Simulation summary

DFT (PBE) predicts that PbCdTe2 in R-3m, rhombohedral ((0001) in-plane biaxial strain of +1.5%, no out-of-plane cell relaxation) (remark: doubtful) has a near-Fermi-level density of states (DOS, window half-width ≈ 0.2 eV) of 0.096 states/eV per atom.
DFT-LDA predicts that Ag3CuNi2Sn2 in P-4m2, tetragonal (uniaxial strain ε = +0.8% along [100]) has a near-Fermi-level density of states (DOS, window half-width ≈ 0.2 eV) of 0.464 states/eV per atom.
DFT (PBE) gives HfTaNb2Si4 in Pmmm, orthorhombic (external pressure of 5 GPa) a near-Fermi-level density of states (DOS, window half-width ≈ 0.2 eV) of 0.461 states/eV per atom.
DFT-LDA gives ScTaGe4 in F222, orthorhombic (uniaxial strain ε = +0.8% along [100]) a near-Fermi-level density of states (DOS, window half-width ≈ 0.2 eV) of 0.355 states/eV per atom.